Simulation summary

Crystal & Space group & Case & Functional & Remark & Result & expt. \\
\hline
Ag$_{2}$GeHgS$_{4}$ & #121 & P incorporated on the S sublattice (P$_{S}$), site fraction 1/16 & HSE & doubtful & calculated largest eigenvalue gap in the neighborhood of the Fermi level 0.668 eV & - \\
Li2BaSiSSe3 & Cm & - & HSE & - & calculated largest eigenvalue gap in the neighborhood of the Fermi level 3.001 eV; calculated gap between the highest occupied and lowest unoccupied levels 3.001 eV & - \\
beta-MoO$_{4}$Zn & - & - & DD-r²SCANH & - & calculated largest eigenvalue gap in the neighborhood of the Fermi level 4.011 eV; calculated gap between the highest occupied and lowest unoccupied levels 4.011 eV & band gap 3.22 eV (wolframite) \\
AgAuBaSe$_{4}$Sn & #5 & neutral Ag vacancy (V$_{Ag}$), 32-atom supercell & HSE & - & calculated largest eigenvalue gap in the neighborhood of the Fermi level 0.938 eV; calculated gap between the highest occupied and lowest unoccupied levels 0.000 eV & - \\
Mg2GaAl3O8 & R3m & - & r²SCAN+rVV10 & - & calculated largest eigenvalue gap in the neighborhood of the Fermi level 4.357 eV; calculated gap between the highest occupied and lowest unoccupied levels 4.357 eV & - \\
Bi$_{2}$MgTe$_{4}$ & - & Sn incorporated on the Bi sublattice (Sn$_{Bi}$) in a sheet, site fraction 1/8 & HSE & - & calculated largest eigenvalue gap in the neighborhood of the Fermi level 0.848 eV; calculated gap between the highest occupied and lowest unoccupied levels 0.000 eV & - \\
Rb2LiInF6 & Fm-3m & Ba substituting for Rb, 1 in 8 & GGA-PBEsol & - & calculated largest eigenvalue gap in the neighborhood of the Fermi level 5.167 eV; calculated gap between the highest occupied and lowest unoccupied levels 0.000 eV & - \\
AsNbO$_{4}$ & #4 & - & HISS & - & calculated largest eigenvalue gap in the neighborhood of the Fermi level 4.717 eV; calculated gap between the highest occupied and lowest unoccupied levels 4.717 eV & - \\
Lu4Zr3O12 & P1 & Sc substituting for Lu (site 4 of 4), 25% Sc & HSE & - & calculated largest eigenvalue gap in the neighborhood of the Fermi level 5.977 eV; calculated gap between the highest occupied and lowest unoccupied levels 5.977 eV & - \\
KCN4HO5 & Cc & neutral N vacancy (site 3 of 4), 24-atom cell & LAK & - & calculated largest eigenvalue gap in the neighborhood of the Fermi level 1.864 eV; calculated gap between the highest occupied and lowest unoccupied levels 1.729 eV & - \\
monoclinic O$_{4}$WZn & - & - & DD-r²SCANH & - & calculated largest eigenvalue gap in the neighborhood of the Fermi level 4.803 eV; calculated gap between the highest occupied and lowest unoccupied levels 4.803 eV & - \\
AgAlCdTe$_{3}$ & #8 & - & r²SCAN+rVV10 & - & calculated largest eigenvalue gap in the neighborhood of the Fermi level 0.919 eV; calculated gap between the highest occupied and lowest unoccupied levels 0.919 eV & - \\
Ga$_{5}$InSe$_{3}$Te$_{3}$ & - & freestanding sheet & r²SCAN & - & calculated largest eigenvalue gap in the neighborhood of the Fermi level 1.949 eV; calculated gap between the highest occupied and lowest unoccupied levels 1.949 eV & - \\
Be$_{2}$MgS$_{3}$ & #9 & Te incorporated on the S sublattice (Te$_{S}$) (next to 2 Be), site fraction 1/18 & DD-r²SCANH & - & calculated largest eigenvalue gap in the neighborhood of the Fermi level 4.261 eV; calculated gap between the highest occupied and lowest unoccupied levels 4.261 eV & - \\
double perovskite AlO$_{6}$Sr$_{2}$Ta & - & - & DD-RSH-CAM & - & calculated largest eigenvalue gap in the neighborhood of the Fermi level 6.700 eV; calculated gap between the highest occupied and lowest unoccupied levels 6.700 eV & - \\
MnPdO4 & P21/c & neutral O vacancy (next to 2 Mn and 1 Pd), 36-atom cell & LC-ωPBE & doubtful & calculated largest eigenvalue gap in the neighborhood of the Fermi level 6.601 eV; calculated gap between the highest occupied and lowest unoccupied levels 6.601 eV & - \\
HfO$_{4}$V & #12 & P incorporated on the O sublattice (P$_{O}$) (site 1 of 4), site fraction 1/24 & GGA-PBEsol & doubtful & calculated largest eigenvalue gap in the neighborhood of the Fermi level 0.386 eV & - \\
Sr4N2BrI & R-3m & - & GGA-PBEsol & - & calculated largest eigenvalue gap in the neighborhood of the Fermi level 1.846 eV; calculated gap between the highest occupied and lowest unoccupied levels 1.846 eV & - \\
InGa3Al2N6 & C222 & - & evGW@r²SCAN & - & calculated largest eigenvalue gap in the neighborhood of the Fermi level 3.439 eV; calculated gap between the highest occupied and lowest unoccupied levels 3.439 eV & - \\
CuAlTe2 & I-42d & - & r²SCAN+rVV10+SOC & - & calculated largest eigenvalue gap in the neighborhood of the Fermi level 1.538 eV; calculated gap between the highest occupied and lowest unoccupied levels 1.538 eV & band gap 2.06 eV \\
Ga$_{2}$S$_{2}$Te & #109 & In incorporated on the Ga sublattice (In$_{Ga}$), site fraction 1/12 & GGA-PBEsol & - & calculated largest eigenvalue gap in the neighborhood of the Fermi level 1.959 eV; calculated gap between the highest occupied and lowest unoccupied levels 1.959 eV & - \\
β-As$_{2}$Te$_{3}$ & #166 & - & HISS+SOC & - & calculated largest eigenvalue gap in the neighborhood of the Fermi level 0.399 eV; calculated gap between the highest occupied and lowest unoccupied levels 0.399 eV & As2Te3 (monoclinic, C2/m): band gap 1.0 eV (0 K) \\
Cd$_{6}$HgTe$_{7}$ & #1 & S incorporated on the Te sublattice (S$_{Te}$) (site 1 of 7), site fraction 1/14 & HSE & - & calculated largest eigenvalue gap in the neighborhood of the Fermi level 1.212 eV; calculated gap between the highest occupied and lowest unoccupied levels 1.212 eV & - \\
CClLa$_{2}$N$_{3}$ & #65 & - & HSE & - & calculated largest eigenvalue gap in the neighborhood of the Fermi level 2.760 eV; calculated gap between the highest occupied and lowest unoccupied levels 2.760 eV & - \\
AlBInP$_{3}$ & #156 & Ge incorporated on the P sublattice (Ge$_{P}$) (next to 1 B), site fraction 1/27 & r²SCAN & - & calculated largest eigenvalue gap in the neighborhood of the Fermi level 0.402 eV; calculated gap between the highest occupied and lowest unoccupied levels 0.000 eV & - \\
KSe$_{4}$Sn$_{2}$ & #1 & Br incorporated on the Se sublattice (Br$_{Se}$) (site 2 of 5), site fraction 1/16 & HSE & - & calculated largest eigenvalue gap in the neighborhood of the Fermi level 1.033 eV; calculated gap between the highest occupied and lowest unoccupied levels 0.000 eV & - \\
thortveitite-type As$_{2}$Ca$_{2}$O$_{7}$ & - & - & HSE & - & calculated largest eigenvalue gap in the neighborhood of the Fermi level 5.759 eV; calculated gap between the highest occupied and lowest unoccupied levels 5.759 eV & - \\
AsBa$_{2}$BiCd & #36 & - & HSE & - & calculated largest eigenvalue gap in the neighborhood of the Fermi level 0.444 eV; calculated gap between the highest occupied and lowest unoccupied levels 0.444 eV & - \\
FePtSb$_{2}$Zr$_{2}$ & #122 & - & r²SCAN+rVV10 & - & calculated largest eigenvalue gap in the neighborhood of the Fermi level 1.204 eV; calculated gap between the highest occupied and lowest unoccupied levels 1.204 eV & - \\
Cd$_{4}$MgSeTe$_{4}$ & #8 & Sb incorporated on the Te sublattice (Sb$_{Te}$) (site 1 of 4), site fraction 1/12 & r²SCAN & - & calculated largest eigenvalue gap in the neighborhood of the Fermi level 1.158 eV; calculated gap between the highest occupied and lowest unoccupied levels 0.000 eV & - \\
Ga$_{4}$O$_{7}$Sr & #15 & Hg incorporated on the Ga sublattice (Hg$_{Ga}$) (site 1 of 2), site fraction 1/8 & PBE0 & - & calculated largest eigenvalue gap in the neighborhood of the Fermi level 2.531 eV; calculated gap between the highest occupied and lowest unoccupied levels 2.066 eV; total spin moment m$_{s}$ of the cell 1 Bohr magnetons; highest spin moment of any atom 0.242 Bohr magnetons & - \\
C$_{3}$Lu$_{2}$N$_{6}$ & #155 & - & vdW-DF2 & - & calculated largest eigenvalue gap in the neighborhood of the Fermi level 3.525 eV; calculated gap between the highest occupied and lowest unoccupied levels 3.525 eV & - \\